α-cristobalite SiO2(101) with 4.9 single silanols per nm², reaction O-MoCl4* + H2S → O-MoCl3(SH)* + HCl (co-reactant's ligand exchange; following O-H* + MoCl5 → O-MoCl4* + HCl; the grafted Mo is bonded to one O of the surface), 1.63 nm² cell / r²SCAN+rVV10 (remark: not checked against measurements) / binding energy before reaction (negative if bound): -0.77 eV / overall reaction energy, from separated reactants to separated products: 0.08 eV / reaction energy at the most stable site found, from separated reactants to separated products: -0.11 eV / reaction energy ΔE, separated reactants → adsorbed products (before desorption): -0.43 eV / desorption energy E_des (gaseous product): 0.51 eV
amorphous HfO2 with 6.7 OH per nm², reaction SiMe3(NMe2) → SiMe3* + NMe2* (with further changes of bonds; SiMe3(NMe2) = (dimethylamino)trimethylsilane), 1.19 nm² cell / optB88-vdW//r²SCAN+rVV10 (remark: r2SCAN+rVV10 missed its lab check on barriers; one patch of a glass that a learned potential made) / E_a from the adsorbed state: 1.48 eV / apparent barrier (transition state vs. separated reactants): 0.30 eV
5-layer stack of GaS in AbbA BccB AbbA BccB AbbA stacking, stacking sequence read from the bottom up, capital letters denote anions / r²SCAN+rVV10 (remark: not checked against measurements) / E_CBM(M) − E_vac (top side): -3.873 eV / fraction of the CBM probability density in layer 1 from the bottom: 2 % / fraction of the CBM probability density in layer 2 from the bottom: 26 % / fraction of the CBM probability density in layer 3 from the bottom: 45 % / fraction of the CBM probability density in layer 4 from the bottom: 26 % / fraction of the CBM probability density in layer 5 from the bottom: 2 %
freestanding (111)-oriented ZrO₂ thin film 2 cation layers thick, cut from the ferroelectric orthorhombic Pca2_1 phase, polar axis along c, clean surfaces / one-shot HSE06 on r²SCAN+rVV10 orbitals and geometries (remark: this method missed its lab check; the k-mesh can miss a band edge) / IP (bulk VBM, P⁺ surface): 7.83 eV / ionisation potential from the bulk valence band maximum at the negatively polarised face: 8.18 eV
F on O's site in amorphous InGaZnO4, at an O site originally bonded to Ga at 1.89 Å, Zn at 2.02 Å, In at 2.18 Å, Fermi level at the conduction band minimum, against ½F2 and ½O2 / DD-PBE0 (remark: a learned potential made the glass; not checked against measurements; one site in one model) / defect formation energy, q = +1: -0.58 eV / defect formation energy, q = -1: 1.25 eV
the reaction BI3* → BI2* + I* on Cu(111) / harmonic transition-state theory on optB88-vdW//rev-vdW-DF2 (remark: the same calculation in rev-vdW-DF2 missed its lab check on barriers) / lg(k_fwd/s⁻¹) at 200 °C: 12.4 / lg(k_fwd/s⁻¹) at 300 °C: 12.4 / lg(k_fwd/s⁻¹) at 400 °C: 12.4 / log10(k_rev/s⁻¹) at 300 °C, per site at unit coverages: 8.8 / log10 of the probability of reaction per surface impingement from the gas at 300 °C: 0.0
CH₃CH₂CHCH₂(ads) on Ru(101̄5) / detailed balance with unit sticking on r²SCAN+rVV10//rev-vdW-DF2 (remark: the same calculation in rev-vdW-DF2 missed its lab check on binding energies) / lg(k_des/s⁻¹) at T = 200 °C: -7.0 / lg(k_des/s⁻¹) at T = 300 °C: -2.7 / lg(k_des/s⁻¹) at T = 400 °C: 0.3
H located at the Σ5 (001) twist grain boundary of bcc Mo, minimum-energy interstitial configuration, one solute per 0.99 nm² / r2SCAN meta-GGA (remark: this method missed its lab check) / segregation energy with respect to the interstitial solute in bulk Mo (negative if bound): -0.91 eV
Nb₂N (space group P3̄1m), diffusion of interstitial Mo / optB86b-vdW on r²SCAN geometries (remark: not checked against measurements; a lower, disordered structure isn't counted) / activation energy for migration within the (001) plane: 1.24 eV / activation energy for migration in three dimensions: 1.44 eV / solution energy at the highest saddle point, relative to bulk Mo: 7.76 eV
oxygen vacancy in amorphous In–Ga–Zn–O (In:Ga:Zn = 3:1:2), site average / HISS + transition-state theory with r²SCAN prefactors (remark: a learned potential made the glass; not checked against measurements) / log10 of the vacancy hop rate (s⁻¹), lowest-barrier hop, charge state +2, 100 °C: 3.2 / log10 of the vacancy hop rate (s⁻¹), lowest-barrier hop, charge state +2, 250 °C: 6.0 / log10 of the vacancy hop rate (s⁻¹), lowest-barrier hop, charge state +2, 400 °C: 7.5
Si(110), with one H on each top Si atom, etch step (*Si)SiF3 + H2O(g) → *SiH + SiF3(OH)(g) (H2O breaking the last Si-Si back bond; once the site has reacted with 2 HF), 1.25 nm² cell / RPBE//r²SCAN+rVV10 (remark: r2SCAN+rVV10 missed its lab check on barriers) / energy barrier from the adsorbed reactants to the transition state: 1.20 eV / E(TS) − E(separated reactants): 1.22 eV
TiSi₂ (space group Fddd), vacancy-mediated migration of Au, on the Si sublattice, in a pair with one Si vacancy, cell setting with a < b < c / PBEsol on r²SCAN geometries (remark: the same calculation in r2SCAN missed its lab check) / Q at fixed vacancy concentration: 0.45 eV
N-Si2 dangling bond near the polar Al₀.₂₅Ga₀.₇₅N/Si₃N₄ interfaces, 3.3 Å into the amorphous Si3N4 from interface 2, the N face, (000-1), of Al0.25Ga0.75N against Si3N4, total charge 0, reaction: N• + H2 → N-H + H / r2SCAN meta-GGA (remark: one path at one site in one model; the released atom ends up bonded, not free; the reactants have a lower arrangement; not checked against measurements) / relative energy of the initial state (zero: separated neutral dangling bond and H₂ gas molecule): 0.57 eV
CH₂ adsorbed at the (011) face of IrSi with Si termination (axis convention b < a < c) / r²SCAN+rVV10//rev-vdW-DF2 (remark: the same calculation in rev-vdW-DF2 missed its lab check) / ΔE_form (ref. CH₄(g) and H₂(g)): 0.61 eV
Ti (space group P63/mmc), F migration by the interstitial mechanism, in the slowest direction, nearly isotropic / RPBE + harmonic transition-state theory on rescaled r²SCAN geometries and vibrations (remark: not checked against measurements) / log₁₀ D (D in m²/s) at 100 °C: -22.6 / log₁₀ D (D in m²/s) at 400 °C: -15.3 / log₁₀ D (D in m²/s) at 800 °C: -11.9 / diffusion activation energy Q (from the slope of the Arrhenius plot at 400 °C): 1.22 eV / log₁₀ of the diffusivity prefactor in m²/s at 400 °C: -6.2